Simulation summary

According to r2SCAN+rVV10, AlN (wurtzite, overall cation-site occupancy: Mg 12.5%, Zr 12.5%, dopants only in every other basal plane) (fully relaxed Al<sub>36</sub>Mg<sub>6</sub>Zr<sub>6</sub>N<sub>48</sub> supercell) (remark: not checked against measurements) has a lattice constant a of 3.199 Å and a lattice constant c of 5.065 Å.
According to DFT-r2SCAN, tetragonal Ni<sub>9</sub>LaSi<sub>2</sub> (I4<sub>1</sub>/amd) has a lattice constant a of 9.772 Å and a lattice constant c of 6.185 Å.
According to r2SCAN+rVV10, (Mg, V) co-doped layered hexagonal AlN with 16.7% Mg and 8.33% V on the cation sites, layers held flat (cell and ions relaxed to zero stress, single Al<sub>36</sub>Mg<sub>8</sub>V<sub>4</sub>N<sub>48</sub> SQS cell) (remark: not checked against measurements) has a lattice constant a of 3.339 Å and a lattice constant c of 4.154 Å.
According to DFT-PBEsol, polar orthorhombic Hf<sub>0.5</sub>Zr<sub>0.5</sub>O<sub>2</sub> with Ge substituting for 6.25% of the cations ((111) film, equibiaxial strain +1%, one SQS realization, cell contents Hf<sub>15</sub>Zr<sub>15</sub>Ge<sub>2</sub>O<sub>64</sub>) (remark: not checked against measurements) has a lattice constant a of 5.298 Å, a lattice constant b of 5.025 Å and a lattice constant c of 5.052 Å.
At the DFT-PBEsol level, cubic BAs (F-43m) shows a lattice constant a of 4.767 Å. Experimentally, BAs (F-43m) has a = 4.78 Å (zincblende, 298 K).
At the DFT-PBEsol level, wurtzite Al<sub>0.67</sub>Sc<sub>0.33</sub>N containing 16.7 at.% lanthanum relative to total cations (cell and ions relaxed to zero stress, single Al<sub>24</sub>Sc<sub>16</sub>La<sub>8</sub>N<sub>48</sub> SQS cell) (remark: not checked against measurements) shows a lattice constant a of 3.419 Å and a lattice constant c of 5.129 Å.
At the DFT-r2SCAN level, Gd–Ti co-doped polar o-phase HfO<sub>2</sub> (Pca2_1) with Gd on 6.25% and Ti on 3.12% of cation sites, compensated by vacancies on 1.56% of O sites (cell and ions relaxed to zero stress, single Hf<sub>29</sub>Gd<sub>2</sub>TiO<sub>63</sub> SQS cell) (remark: not checked against measurements) shows a lattice constant a of 5.252 Å, a lattice constant b of 5.059 Å and a lattice constant c of 5.089 Å.
At the DFT (LDA) level, Ca/Ti co-doped rocksalt AlN with 4.17% Ca and 4.17% Ti on the cation sites (cell and ions relaxed to zero stress, single Al<sub>44</sub>Ca<sub>2</sub>Ti<sub>2</sub>N<sub>48</sub> SQS cell) (remark: not checked against measurements) shows a lattice constant a of 4.059 Å.